DFT results

Q: What does LAK give for tetragonal Ti₄CoSi (I422) (remark: doubtful: it includes the strain energy of another functional's geometry)?
A: The formation energy from the elements is -0.31 eV per atom.

Q: What does PET-OMAD-S (machine-learned potential) give for monoclinic ordered GaP₀.₅As₀.₅ (C2/m)?
A: The formation energy from the elements is -0.23 eV per atom.

Task: estimate the SevenNet-0 (machine-learned potential) result for tetragonal Cd₂La₃In (P4/mmm).
Answer: formation energy from the elements -0.41 eV per atom

Task: estimate the LDA result for cubic ScRhCuSi (F-43m).
Answer: formation energy from the elements -0.66 eV per atom

Task: estimate the r²SCAN result for Mg5S4Te (R3m).
Answer: formation energy from the elements -1.50 eV per atom

Task: estimate the WC result for tetragonal Ca₂AgY (P4mm).
Answer: formation energy from the elements -0.13 eV per atom

Task: estimate the PET-OMat-S (machine-learned potential) result for hexagonal YHfPt₄Si₂ (P-6m2).
Answer: formation energy from the elements -1.03 eV per atom

Task: estimate the HSE06 result for trigonal CdGeTeO₆ (P312).
Answer: formation energy from the elements -1.31 eV per atom

Q: What does HSE06+D3(BJ) give for rhombohedral Bi₂Sb₂S₃Se₃ (R3m)?
A: The formation energy from the elements is -0.35 eV per atom.

Q: What does RPA@r²SCAN give for cubic SrScIr₄ (F-43m) (remark: doubtful: it includes the strain energy of another functional's geometry)?
A: The formation energy from the elements is -0.43 eV per atom.

Q: What does RPA@r²SCAN give for IrAgCuAl (F-43m)?
A: The formation energy from the elements is -0.22 eV per atom.

Q: What does PBEsol give for BeZn3SeTeS2 (Pmm2)?
A: The formation energy from the elements is -0.66 eV per atom.